DFT results

PET-MAD-S 1.6+D3(BJ) (machine-learned potential) gives ordered In0.5Ga0.25Al0.25N (#156) an atomic volume of 13.0 A^3/atom.